Simulation summary

La2GaAl7 (P4mm), neutral Ga interstitial, 30-atom cell by r²SCAN+D3(BJ)-ATM → density of states within about 0.4 eV of the Fermi level 0.452 states/eV per atom
BaRh6Ge4 (P-6m2) by v2-sregTM → density of states within about 0.4 eV of the Fermi level 0.425 states/eV per atom
trigonal Ba3NbO9Sn2 (P-3m1, trigonal) by HSE06 → density of states within about 0.4 eV of the Fermi level 0.133 states/eV per atom
tetragonal InLa2Pd2 (P4/mbm, tetragonal), substitutional Pt impurity at the Pd site, on 1 of 12 sublattice sites by r²SCAN-L → density of states within about 0.4 eV of the Fermi level 0.669 states/eV per atom
La4BiSb2Te (P-1) by r2SCAN → density of states within about 0.4 eV of the Fermi level 0.334 states/eV per atom
tetragonal GaInMg2 (P4/mmm, tetragonal), neutral In-on-Mg antisite defect, supercell size: 32 atoms by LDA → density of states within about 0.4 eV of the Fermi level 0.376 states/eV per atom
trigonal PPd6Sb2 (P31m, trigonal) by HSE06 → density of states within about 0.4 eV of the Fermi level 0.442 states/eV per atom
hexagonal Al3Mg3Zn (P63/m, hexagonal) by HSE06 (remark: doubtful) → density of states within about 0.4 eV of the Fermi level 0.326 states/eV per atom
Hf6MoAl (C2/m), neutral Al-on-Hf antisite (12-fold site), 32-atom cell by mBEEF → density of states within about 0.4 eV of the Fermi level 0.871 states/eV per atom
trigonal AsIn4N2P (P3m1, trigonal), substitutional Si impurity at the P site, on 1 of 4 sublattice sites by SOGGA11 → density of states within about 0.4 eV of the Fermi level 0.143 states/eV per atom
hexagonal Pb3Zr5 (P63/mcm, hexagonal) by r²SCAN+SOC → density of states within about 0.4 eV of the Fermi level 0.650 states/eV per atom
Ti4WC4N (R-3m), neutral C vacancy (next to 3 Ti and 3 W), 40-atom cell by r²SCAN+SOC → density of states within about 0.4 eV of the Fermi level 0.295 states/eV per atom
Ca2Au9Sn (C2/m) by HSEsol → density of states within about 0.4 eV of the Fermi level 0.290 states/eV per atom
tetragonal CeNi2P2 (I4/mmm, tetragonal), neutral Ni-on-P antisite defect, supercell size: 25 atoms by r2SCAN (remark: doubtful: the average over energy may be far from the value at the Fermi level itself, and can even change the other way) → density of states within about 0.4 eV of the Fermi level 1.257 states/eV per atom
tetragonal LaZr8 (I4/mmm, tetragonal) by LDA → density of states within about 0.4 eV of the Fermi level 1.451 states/eV per atom
Mn5Si3-type Si3Y5 by BEEF-vdW → density of states within about 0.4 eV of the Fermi level 0.661 states/eV per atom
fcc Fe (Fm-3m), Co substituting for Fe, 6.25% Co by r2SCAN → density of states within about 0.4 eV of the Fermi level 0.873 states/eV per atom, spin polarisation near the Fermi level -70.30 %, net spin moment of the cell 44.08 μB, largest spin moment on one atom 2.921 μB
Mo7Ag (C2/m) by BEEF-vdW → density of states within about 0.4 eV of the Fermi level 0.746 states/eV per atom
monoclinic Au6GaZn (C2/m, monoclinic), neutral vacant Au site (next to 8 Au, 2 Ga and 2 Zn), supercell size: 32 atoms by PBEsol (remark: doubtful) → density of states within about 0.4 eV of the Fermi level 0.279 states/eV per atom
tetragonal AsCu2NiS4 (I-42m, tetragonal) by vdW-DF3-opt2 → density of states within about 0.4 eV of the Fermi level 0.544 states/eV per atom
Pt7Cu5 (Pmm2), Co substituting for Pt (site 5 of 5), 14.3% Co by r2SCAN → density of states within about 0.4 eV of the Fermi level 0.618 states/eV per atom, spin polarisation near the Fermi level -18.60 %, net spin moment of the cell 2.626 μB, largest spin moment on one atom 2.191 μB
cubic BaP3Zn3 (Pm-3n, cubic), substitutional Cd impurity at the Zn site, on 1 of 12 sublattice sites by HSE06 → density of states within about 0.4 eV of the Fermi level 0.156 states/eV per atom
cubic CuGaLaMg (F-43m, cubic), substitutional Ag impurity at the Mg site, on 1 of 8 sublattice sites by LDA → density of states within about 0.4 eV of the Fermi level 0.407 states/eV per atom
TaW4Ge2Si8 (I4/mmm), Al substituting for Si (site 2 of 4), 12.5% Al by PBEsol → density of states within about 0.4 eV of the Fermi level 0.243 states/eV per atom